Simulation summary

CoMoNbRu (space group Pmmm), (100) biaxial strain, ε = +1% by DFT-PBE → density of states within about 0.2 eV of the Fermi energy 1.047 states/eV per atom, mean Fermi velocity ⟨v_F⟩ 4.492 10⁵ m/s
TaZn3 (space group Pm-3m) by DFT (LDA) → density of states within about 0.2 eV of the Fermi energy 0.292 states/eV per atom, mean Fermi velocity ⟨v_F⟩ 6.227 10⁵ m/s, arithmetic mean of the Voigt and Reuss shear moduli 101.9 GPa, E_VRH 255.8 GPa, elastic stiffness c11 268.6 GPa, elastic stiffness c12 126.4 GPa
CrFeNiPt (space group P4mm), at the lattice parameters of MoFePtNi by LAK → density of states within about 0.2 eV of the Fermi energy 0.775 states/eV per atom, mean Fermi velocity ⟨v_F⟩ 3.348 10⁵ m/s, spin polarisation near the Fermi level -1.17 %, maximum site-projected spin moment 3.282 μ_B
Fe2Ni3Pt3 (space group P4mm), (001) biaxial strain, ε = +2% by DFT-PBEsol → density of states within about 0.2 eV of the Fermi energy 0.951 states/eV per atom, spin polarisation near the Fermi level -53.07 %, maximum site-projected spin moment 3.058 μ_B, elastic strain energy 8.273 meV/atom, mean in-plane stress (negative in compression) 4.994 GPa
NiSe (space group F-43m) by DFT (LDA) → density of states within about 0.2 eV of the Fermi energy 1.015 states/eV per atom
Ba2ZrTaO6 (space group P4/mmm) by DFT-PBE → density of states within about 0.2 eV of the Fermi energy 0.200 states/eV per atom
ordered W0.5Mo0.5Co3 (space group P-6m2), uniaxially strained by +2% along [0001], zero transverse strain by DFT-PBE → density of states within about 0.2 eV of the Fermi energy 0.751 states/eV per atom, spin polarisation near the Fermi level -8.67 %, maximum site-projected spin moment 0.409 μ_B, elastic strain energy 6.841 meV/atom, tension-positive uniaxial stress 9.468 GPa
NiSi4Ti2W (space group Pm), (001) biaxial strain, ε = -1.2% by DFT-PBE → density of states within about 0.2 eV of the Fermi energy 0.437 states/eV per atom
FeCo4 (space group I4/mmm), -1% uniaxial strain along [100] by DFT (LDA) → density of states within about 0.2 eV of the Fermi energy 1.102 states/eV per atom, spin polarisation near the Fermi level -42.15 %, maximum site-projected spin moment 2.412 μ_B
CdMnSSe (space group R3m) by DFT-PBE (remark: not the ground state; doubtful) → density of states within about 0.2 eV of the Fermi energy 0.126 states/eV per atom, spin polarisation near the Fermi level 49.09 %
NbPtS4, nanosheet, under an in-plane biaxial strain of +4.8% by GFN1-xTB (tight binding) (remark: doubtful: the average over energy may be far from the value at the Fermi level itself, and can even change the other way) → density of states within about 0.2 eV of the Fermi energy 0.737 states/eV per atom
Ag2FNa2P (space group P4mm), at a pressure of 10 GPa by optB88-vdW → density of states within about 0.2 eV of the Fermi energy 0.249 states/eV per atom
S5SeSn2V (space group P3m1), -2.4% strain applied along the [1-100] axis by DFT (LDA) → density of states within about 0.2 eV of the Fermi energy 0.224 states/eV per atom, spin polarisation near the Fermi level 84.95 %, maximum site-projected spin moment 1.060 μ_B
NaTl (space group Fd-3m) by optB86b-vdW → density of states within about 0.2 eV of the Fermi energy 0.360 states/eV per atom, mean Fermi velocity ⟨v_F⟩ 6.825 10⁵ m/s
ReSe4Sn (space group P3m1), at a pressure of 0.5 GPa by DFT-PBE → density of states within about 0.2 eV of the Fermi energy 0.486 states/eV per atom, spin polarisation near the Fermi level 57.86 %, maximum site-projected spin moment 1.038 μ_B
CeRu2Si2 (space group I4/mmm), (001) biaxial strain, ε = -1.5% by DFT-PBEsol → density of states within about 0.2 eV of the Fermi energy 1.155 states/eV per atom, elastic strain energy 8.076 meV/atom, mean in-plane stress (negative in compression) -4.863 GPa
Ni3Sn2Bi2 (space group C2/m), -2% biaxial strain in the (010) plane by DFT-PBEsol (remark: doubtful: the k-mesh, or the interpolation on it, may be too coarse) → density of states within about 0.2 eV of the Fermi energy 0.434 states/eV per atom
Ni (space group Fm-3m) by WC → density of states within about 0.2 eV of the Fermi energy 1.610 states/eV per atom, mean Fermi velocity ⟨v_F⟩ 2.935 10⁵ m/s, spin polarisation near the Fermi level -79.02 %, maximum site-projected spin moment 0.683 μ_B [experimental value: ordered moment 0.6 μB (fcc, for Ni, 0 K, neutron diffraction)]
CuS (cupric sulfide) (space group P4_2/mmc), uniaxially strained by +3% along [110], zero transverse strain by PBE+D4 → density of states within about 0.2 eV of the Fermi energy 0.394 states/eV per atom, mean Fermi velocity ⟨v_F⟩ 6.165 10⁵ m/s, elastic strain energy 3.981 meV/atom, tension-positive uniaxial stress 2.254 GPa
BiLaO6Ti2 (space group P4/mmm), at a pressure of 4 GPa by DFT-PBEsol → density of states within about 0.2 eV of the Fermi energy 0.584 states/eV per atom
CN2Nb4Ta2 (space group C2), +0.5% strain applied along the [001] axis by DFT-PBEsol → density of states within about 0.2 eV of the Fermi energy 0.321 states/eV per atom, elastic strain energy 0.368 meV/atom, tension-positive uniaxial stress 1.756 GPa
PbSi5Sn2 (space group Cmm2), at the lattice parameters of Sn2GeSi5 by DFT-PBE → density of states within about 0.2 eV of the Fermi energy 0.093 states/eV per atom
CoPdBr4, sheet by DFT-PBEsol → density of states within about 0.2 eV of the Fermi energy 1.410 states/eV per atom, spin polarisation near the Fermi level -34.08 %, maximum site-projected spin moment 2.346 μ_B
4H-copper by TPSS → density of states within about 0.2 eV of the Fermi energy 0.303 states/eV per atom